Calculated properties

DFT-r2SCAN gives ordered Cd0.6Zn0.4S0.2Te0.8 (No. 8) ((010) in-plane biaxial strain of -3.6%, no out-of-plane cell relaxation) a wavenumber of the lowest-lying optical phonon at the Brillouin zone centre (negative if imaginary) of 25.95 1/cm. DFT-r2SCAN predicts that ordered Si1.5Ge0.5C3 (No. 8) (-0.75% isotropic strain within the (100) plane) has a wavenumber of the lowest-lying optical phonon at the Brillouin zone centre (negative if imaginary) of 172.2 1/cm. DFT-r2SCAN gives ordered PbSbO2Br0.5Cl0.5 (No. 38) (ε_[001] = -1.6%, uniaxial) a wavenumber of the lowest-lying optical phonon at the Brillouin zone centre (negative if imaginary) of 56.89 1/cm, an ε_∞ (isotropic average) of 5.434 and a mean long-wavelength refractive index of 2.331. DFT-r2SCAN gives the copper hafnium phosphide CuHf2P3 (No. 115) a wavenumber of the lowest-lying optical phonon at the Brillouin zone centre (negative if imaginary) of 60.59 1/cm. DFT-PBEsol gives intermetallic TaCu (No. 62) a wavenumber of the lowest-lying optical phonon at the Brillouin zone centre (negative if imaginary) of -47.20 1/cm. DFT-PBEsol gives the sodium copper selenide NaCuSe (No. 194) a wavenumber of the lowest-lying optical phonon at the Brillouin zone centre (negative if imaginary) of 43.29 1/cm. PET-OMAD-S (machine-learned potential) gives Ir2InSn (P4/mmm) a wavenumber of the lowest-lying optical phonon at the Brillouin zone centre (negative if imaginary) of 65.11 1/cm. DFT-HSE06 predicts that ZrPtNi4 (F-43m) (at 5 GPa) has a wavenumber of the lowest-lying optical phonon at the Brillouin zone centre (negative if imaginary) of 132.7 1/cm.